First-principles data

We ran HSE06 on r2SCAN geometries on an O atom (bonded to 2 In and 1 Ga; 2.47 Å from the defect) at interstitial H (charge +1; as a hydroxyl; nearest metals Ga at 2.6 Å, In at 2.6 Å, In at 2.6 Å, In at 3.0 Å and Zn at 3.2 Å) in non-crystalline In–Ga–Zn oxide with [In]:[Ga]:[Zn] = 3:1:1 (remark: such values missed their lab check; a learned potential made the glass) and found that its ¹⁷O quadrupole coupling constant (C_Q) is 4.61 MHz. When a freestanding 1.18-nm-thick (001)-oriented thin film of tetragonal NbAs (space group I4_1md, no. 109) (asymmetric slab of 8 atomic layers, ordered N adlayer (8.3 atoms/nm²) on the Nb-terminated top surface, 300 K, transport along the lower-conductivity in-plane <100> direction) is calculated with PBEsol on rescaled r2SCAN geometries (remark: not checked against measurements), the G_ball/W (ΔEF = -0.2 eV) is 7.20 G₀/nm, the G_ball/W (ΔEF = -0.1 eV) is 6.76 G₀/nm, the G_ball/W (ΔEF = +0.1 eV) is 4.09 G₀/nm and the G_ball/W (ΔEF = +0.2 eV) is 3.38 G₀/nm. We ran rev-vdW-DF2 on Mo(111) with adsorbed cyclo-CH(CH2CH3)CH2CH2CH2CH2CH2 and found that its shortest H–Mo bond length between adsorbate and surface is 2.16 Å and its C–C bond distance in the adsorbate is 1.53 Å. When an O atom (of a hydroxyl; neighbours In at 2.14 Å (which has 5 O), In at 2.22 Å (6 O), In at 2.33 Å (5 O); H at 1.001 Å; 1.0 Å from the defect) at interstitial H (charge +1; as a hydroxyl; nearest metals In at 2.5 Å, In at 2.6 Å, In at 2.7 Å, In at 2.9 Å and In at 3.0 Å) in amorphous In-Zn-O with In:Zn = 5:1 is calculated with LAK on r2SCAN geometries (remark: such values missed their lab check; a learned potential made the glass), the ¹⁷O quadrupole coupling constant (C_Q) is -4.59 MHz and the asymmetry parameter η of the electric field gradient tensor is 0.60. We ran scalar-relativistic Hartree-Fock on an isolated pair of neutral Ti and Rb atoms (lowest electronic state found, relative to the separate atoms) (remark: not checked against measurements) and found that its two-body interaction energy at 1.2 Å separation is 65.61 eV, its two-body interaction energy at 1.3 Å separation is 46.24 eV, its two-body interaction energy at 1.4 Å separation is 33.03 eV, its two-body interaction energy at 1.5 Å separation is 23.78 eV, its two-body interaction energy at 1.6 Å separation is 17.21 eV and its two-body interaction energy at 1.8 Å separation is 9.267 eV. We ran transition-state theory on rev-vdW-DF2//r2SCAN+rVV10 on the reaction MoO2Cl2 → MoO2Cl* + Cl* at a full inhibitor layer of acetic acid (bound by AcOH → C2H3O2* + ½ H2; 6.8 per nm²), less one molecule per cell, on clean (0001) surface of cobalt (supercell area 1.47 nm², p_gas = 10 Pa) (remark: not checked against measurements; the inhibitors move aside, over an unknown barrier; the product can fall back, so it assumes a further step that takes 1 s; with estimated vibrations) and found that its base-10 logarithm of the per-site net rate in s⁻¹ at 250 °C, assuming no competing reactions is -1.4, its base-10 logarithm of the per-site net rate in s⁻¹ at 400 °C, assuming no competing reactions is -4.1 and its base-10 logarithm of the per-site net rate in s⁻¹ at 550 °C, assuming no competing reactions is -5.8. When the reaction O-[C3H9Si]* + HfCp2Me2 → O-Hf(C5H5)2Me* + [C3H9Si]Me (HfCp2Me2 = bis(cyclopentadienyl)dimethylhafnium) at a full inhibitor layer of (dimethylamino)trimethylsilane (bound by SiMe3(NMe2) + H* → SiC3H9* + C2H7N; 2.5 per nm²), less one molecule per cell, on OH-terminated amorphous HfO2 (6.7 OH nm⁻²) (supercell area 1.19 nm², p_gas = 10 Pa) is calculated with transition-state theory on rev-vdW-DF2//r2SCAN+rVV10 (remark: not checked against measurements; a higher saddle may lie on the way; an unconfirmed saddle; one patch of a glass that a learned potential made; with estimated vibrations), the log10 k_fwd (k_fwd in s⁻¹, adsorbed reactant) at 250 °C is -20.5. We ran HSE06 on r2SCAN geometries on an In atom (bonded to 6 O; to 5 O without the defect; 3.55 Å from the defect) at an O vacancy holding one H (charge +1; as H on metal; the missing O was bonded to 4 In; nearest metals In at 2.1 Å, In at 2.1 Å, In at 2.4 Å, In at 2.5 Å and In at 3.6 Å) in amorphous In-Zn-O with In:Zn = 1:1 (remark: such values missed their lab check, which had only other elements; a learned potential made the glass) and found that its indium-115 quadrupolar coupling C_Q is 179 MHz. When Ge substituting for Se in 2H-WSe2 (space group P6_3/mmc, no. 194) (Δμi = 0 for all elements, relative to the elemental phases) is calculated with hybrid DFT (HSE06) (remark: not checked against measurements), the midgap formation energy is 2.88 eV, the equilibrium charge state for a mid-gap Fermi level is -1 e, the formation energy at the VBM for charge state 0 is 3.15 eV, the formation energy at the VBM for charge state -1 is 3.64 eV and the formation energy at the VBM for charge state -2 is 4.79 eV. We ran B2GP-PLYP-D3(BJ)//ωB97X-D3(BJ) on gaseous Mo(MeCp)(CO) (name: carbonyl(methylcyclopentadienyl)molybdenum) (remark: a ground state's spin is unsure; spin-contaminated) and found that its vertical IP is 6.56 eV. When gaseous Rh(hfac)(CO)2 (name: dicarbonyl(hexafluoroacetylacetonato)rhodium) is calculated with ωB97M-V//ωB97X-D3(BJ) (remark: not checked against measurements), the vertical IP is 9.03 eV, the adiabatic IP is 8.70 eV, the vertical electron affinity is 1.28 eV, the adiabatic electron affinity (EA_a) is 1.74 eV and the vertical detachment energy (VDE) of the anion is 2.10 eV. When a Ga–C defect pair (Ga(Si)–C(i)) in diamond cubic Si (μ_tot(q = 0) = 1 μB, μ_tot(q = -1) = 0 μB, q = -1 in a metastable atomic configuration) is calculated with DD-r2SCAN (remark: such values missed their lab check), the E_rel (q = 0, from the q = -1 geometry) is 0.08 eV, the HR factor, q = 0, starting at the q = -1 geometry is 2.3, the accepting-mode phonon energy ħΩ for charge state 0, along the 0/-1 configuration coordinate is 34 meV, the E_rel (q = -1, from the q = 0 geometry) is 0.07 eV, the HR factor, q = -1, starting at the q = 0 geometry is 2.1 and the accepting-mode phonon energy ħΩ for charge state -1, along the 0/-1 configuration coordinate is 35 meV. When interstitial Cu diffusion in α-Al2O3 (path: the lowest for long-range travel, charge +2) is calculated with hybrid DFT (HSE06) (remark: the supercell may bias an open shell's anisotropy; not checked against measurements), the dE_m/dε for in-plane biaxial strain, (001) plane (ε > 0 in tension) is -39 meV/%, the min. dE_m/dε over orientations (uniaxial stress ∥ [100], tensile ε > 0) is -50 meV/% and the maximum strain derivative of the migration barrier over orientations, uniaxial stress along [100] (tensile strain positive) is 6 meV/%. We ran ωB97M-V//ωB97X-D3(BJ) on gaseous AlCl3(PMe3) (name: trichloro(trimethylphosphine)aluminium) and found that its Cl 3p weight in the hole orbital created by vertical ionization is 44 %, its P 3p weight in the hole orbital created by vertical ionization is 34 %, its C 2p weight in the hole orbital created by vertical ionization is 7 %, its H 1s weight in the hole orbital created by vertical ionization is 6 %, its P 3s weight in the hole orbital created by vertical ionization is 5 % and its hole-orbital RMS radius (vertical ionisation) is 2.4 Å. We ran HISS on a N interstitial in beta-Si3N4 (space group P6_3/m, no. 176) (total magnetic moment 0 μB for q = +1 and 1 μB for q = 0) (remark: such barriers missed their lab check, and real ones can be far lower) and found that its ΔEb for hole capture, q = 0 (classical, from potential energy curves along the configuration coordinate) is 0.04 eV and its Marcus-theory energy barrier to hole capture, initial charge 0 is 0.03 eV. When interstitial C in monoclinic ZrO2 (space group P21/c) (charge +2, atom: C with 2 O at 1.31 to 1.33 Å and 2 Zr at 2.37 to 2.64 Å, part of the defect) is calculated with PBEsol ΔSCF on r2SCAN geometries (remark: such values missed their lab check; less sure, as charge may have moved towards the hole), the C 1s core-level binding energy shift relative to interstitial C in charge state +4 is -3.35 eV. When a single Ru adatom on Cu(111) with 0.25 ML Ta substituted into the top layer is calculated with r2SCAN+rVV10 (remark: not checked against measurements; the adatom is metastable, as it's lower once it enters or rearranges the surface; it may sink or react before it hops; the added element's arrangement is assumed), the Ea for hopping along the fast-diffusion direction is 0.400 eV and the adatom–substrate atom exchange barrier is 0.385 eV. We ran PBEsol on r2SCAN geometries on Au substituting for Hf in cubic HfN (space group Fm-3m, no. 225) (element-rich limits at μi = μi(pure element) or where a vacancy formation energy reaches zero, other compounds neglected) (remark: not checked against measurements) and found that its solution energy of Au under Hf-rich conditions, relative to bulk Au is 5.87 eV and its solution energy of Au under N-rich conditions, relative to bulk Au is 3.98 eV. We ran PBEsol on HSE06 geometries on W on In's site next to a vacancy of In in InGaZnO4 (space group P2/m) (Ga and Zn ordered in rows, charge +1, spin 1/2, on the In site with 6 O at a mean 2.19 Å and the In site with 6 O at a mean 2.19 Å, about C1 symmetry) and found that its N↑ − N↓ summed over all Ga atoms is 0.00 electrons, its N↑ − N↓ summed over all In atoms is -0.01 electrons, its N↑ − N↓ summed over all O atoms is 0.95 electrons, its N↑ − N↓ summed over all W atoms is 0.00 electrons and its N↑ − N↓ summed over all Zn atoms is 0.06 electrons. We ran DFT (r2SCAN) on alpha-ThSi2-type LaSi2 (space group I41/amd) (r2SCAN structure) and found that its ρ₀λ product along a (constant mean free path approximation) is 13.9 ×10⁻¹⁶ Ω m², its ρλ along the c axis at constant λ is 15.3 ×10⁻¹⁶ Ω m² and its constant-mean-free-path ρλ (harmonic mean over the three principal axes) is 14.3 ×10⁻¹⁶ Ω m². When the reaction AsH2C(CH3)3(g) → AsHC(CH3)3* + H* (dissociative adsorption; AsHC(CH3)3 goes to the Si atom and H to the Ge atom) at the two atoms of one dimer (bare Si and bare Ge) on 2×1-reconstructed clean Si(001) (cell cross-section 2.36 nm² parallel to the surface) is calculated with RPBE//r2SCAN+rVV10 (remark: not checked against measurements), the reactant adsorption energy (negative if bound) is -0.61 eV and the E(product) − E(separated reactants) is -0.99 eV. When an In atom (bonded to 6 O at 2.09 to 2.27 Å) in non-crystalline In–Ga–Zn oxide with [In]:[Ga]:[Zn] = 1:1:2 (pristine, quenched model 1) is calculated with HSE06 on r2SCAN geometries (remark: such values missed their lab check, which had only other elements; a learned potential made the glass), the indium-115 quadrupolar coupling C_Q is 221 MHz. We ran PBE0-D3(BJ) on the gas-phase reaction Mg(iBu)Cl → MgCl + iBu and found that its Mg-L bond length in the reactant (L = leaving ligand, bound through C) is 2.088 Å, its total Wiberg-Mayer bond order to the leaving ligand is 0.56, its relaxed force constant of the cleaved bond, before cleavage is 155 N/m, its net Bader charge on the leaving group in the reactant is -0.72 e and its electronic dissociation energy to frozen fragments is 277 kJ mol⁻¹. When the gas-phase reaction TiCp2(OH)2 → TiCp2(OH) + OH is calculated with a collision-limit estimate on ωB97M-V//PBE0-D3(BJ) (remark: not checked against measurements; unsure, as CCSD(T) disagrees), the log10 of the upper limit to the high-pressure-limit rate constant (s⁻¹) at 200 °C is -14.9, the log10 of the upper limit to the high-pressure-limit rate constant (s⁻¹) at 300 °C is -9.0 and the log10 of the upper limit to the high-pressure-limit rate constant (s⁻¹) at 400 °C is -4.9.